Simulation summary

According to r2SCAN meta-GGA, tetragonal Al3GaAu4Ca2 (P-4m2, #115) has a colour CIELAB (L*) of 87, a colour CIELAB (a*) of -4, a colour CIELAB (b*) of 2 and a colour CIELAB (C*) of 4.